step from cyclo[CH(O)CHCHCHCH]* and O* (initial state) to cyclo[CCHCH(O)CHCH]* and OH* (final state) on the Rh(100) facet
functional: harmonic transition-state theory on RPBE//rev-vdW-DF2
log10 of the forward rate constant in s⁻¹ at 200 °C, per site at unit coverages: -2.4
log10 of the forward rate constant in s⁻¹ at 300 °C, per site at unit coverages: 0.3
log10 of the forward rate constant in s⁻¹ at 400 °C, per site at unit coverages: 2.1
log10 of the reverse rate coefficient in s⁻¹ per surface site at 300 °C, for unit coverages of the reacting species: 3.8

the reaction (CH3)2NNH2* → N(CH3)2* + NH2* on Ru(0001) precovered with 9.8 NH per nm², 1.02 nm² cell
functional: harmonic transition-state theory on optB88-vdW//rev-vdW-DF2
remark: the same calculation in rev-vdW-DF2 missed its lab check on clean surfaces' barriers; the layer rearranges into a higher form than its reference, and a lower one may exist; may be too fast, as any rise to the separated fragments isn't counted
log10 of the forward rate coefficient in s⁻¹ at 200 °C: 4.1
log10 of the forward rate coefficient in s⁻¹ at 300 °C: 5.2
log10 of the forward rate coefficient in s⁻¹ at 400 °C: 6.1

reaction Mo(CH2CHCH2)Cp(CO)2* → Mo(CH2CHCH2)Cp(CO)* + CO* on Mo(111)
functional: harmonic transition-state theory on optB88-vdW//rev-vdW-DF2
remark: the same calculation in rev-vdW-DF2 missed its lab check on barriers
log10 of the forward rate coefficient in s⁻¹ at 200 °C: 8.2
log10 of the forward rate coefficient in s⁻¹ at 300 °C: 9.1
log10 of the forward rate coefficient in s⁻¹ at 400 °C: 9.7
log10 of the probability of reaction per surface impingement from the gas at 300 °C: 0.0

the reaction CO2* → CO* + O* on Ir(111) precovered with 3.9 CO per nm², 1.03 nm² cell
functional: harmonic transition-state theory on r²SCAN+rVV10//rev-vdW-DF2
remark: the same calculation in rev-vdW-DF2 missed its lab check on clean surfaces' barriers
log10 of the forward rate coefficient in s⁻¹ at 200 °C: 4.3
log10 of the forward rate coefficient in s⁻¹ at 300 °C: 5.4
log10 of the forward rate coefficient in s⁻¹ at 400 °C: 6.2
log10 of the reverse rate coefficient in s⁻¹ per surface site at 300 °C, for unit coverages of the reacting species: 0.4
log10 of the reactive uptake coefficient at 300 °C, excluding site blocking by the layer: -6.5